DFT results

Heusler LuAu2In | r2SCAN meta-GGA | energy of formation: -0.7 eV per atom
cubic MgGaF3 (space group No. 221) | rev-vdW-DF2 | energy of formation: -2.8 eV per atom
MgGa2Te4 (space group I-42m) | r2SCAN+rVV10 | energy of formation: -0.6 eV per atom
KLiO (space group P4/nmm) | r2SCAN+rVV10 | energy of formation: -1.6 eV per atom
monoclinic K5V3F20 (space group No. 12) | r2SCAN+rVV10 | energy of formation: -3.1 eV per atom
cubic ScTa3C4 (space group No. 221) | GGA-PBEsol | energy of formation: -0.7 eV per atom
Ru2Rh (space group Cmcm) | GGA-PBE | energy of formation: 0.0 eV per atom
tetragonal Ba3Au2F4 (space group No. 139) | r2SCAN+rVV10 | energy of formation: -3.0 eV per atom
Y3Rh (space group Pnma) | r2SCAN+D4 | energy of formation: -0.5 eV per atom
orthorhombic RaZrS3 (space group No. 62) | r2SCAN+rVV10 | energy of formation: -2.1 eV per atom
tetragonal CaRhBe4Ge2 (space group No. 123) | r2SCAN meta-GGA | energy of formation: -0.2 eV per atom
tetragonal BaCu2As2 (space group No. 129) | r2SCAN meta-GGA | energy of formation: -0.6 eV per atom
trigonal Ni2BeSi2 (space group No. 164) | r2SCAN meta-GGA | energy of formation: -0.5 eV per atom
rhombohedral CaSn2As2 (space group No. 166) | r2SCAN+rVV10 | energy of formation: -0.6 eV per atom
orthorhombic LaNi2H4 (space group No. 65) | r2SCAN meta-GGA | energy of formation: -0.4 eV per atom
BaSrPt (space group F-43m) | r2SCAN meta-GGA | energy of formation: -0.7 eV per atom